DFT results

compound, system, functional, remark, energy of the segregated solute minus that of the solute on an interstitial site in bulk Mo [eV]
C at the Σ7 symmetric tilt grain boundary of bcc Mo with boundary plane (321) and tilt axis [-111], "substituting for Mo 0.9 Å from the boundary plane, one solute atom per 0.93 nm²", DFT (r2SCAN), this method missed its lab check; the solute relaxes over 1 Å off that site, -0.45